HSE06 hybrid DFT gives monoclinic AlNaP$_{8}$ (C2, no. 5) a computed energy gap of 0.34 eV.
HSE06 hybrid DFT predicts that Na3AlAs2 (Ibam) has a computed energy gap of 1.65 eV.